DFT results

When KIn$_2$I$_3$ [I4/mmm] is calculated with r2SCAN+rVV10, the electrons per atom (filled shells, K 3p) is 6.0, the band centre from the valence band top (filled shells, K 3p) is -14.10 eV, the electrons per atom (filled shells, In 5s) is 1.9, the band centre from the valence band top (filled shells, In 5s) is -3.29 eV, the electrons per atom (filled shells, In 5p) is 1.0 and the electrons per atom (filled shells, I 5p) is 5.4.